Simulation summary

With rev-vdW-DF2, we obtain for Al_2 cluster on the hydroxylated (-111) surface of monoclinic HfO2 with 2.3 nm⁻² terminal OH and 2.3 nm⁻² bridging OH (putative global minimum, unreacted with the surface) (remark: the same calculation in r2SCAN+rVV10 missed its lab check; rests on an intact structure that is metastable against reacting with the surface) a binding energy per atom against isolated adatoms (positive if bound) of -0.02 eV, an energy to detach one atom as an isolated adatom of -0.04 eV, an energy per atom relative to the bulk metal of 1.23 eV and a binding energy per atom against free atoms (positive if bound) of 2.12 eV.